| crystal | case | functional | remark | stable charge with the Fermi level at the VBM of Si [e] | stable charge with the Fermi level at the CBM of Si [e] |
|---|---|---|---|---|---|
| nitrided SiO2 on Si(110) | Si dangling bond (backed by three Si, a centre of the Pb family) near the interface, 1.0 Å into the Si from interface 2 | HSE06 | one site in one model; shallow levels aren't counted | 1 | -1 |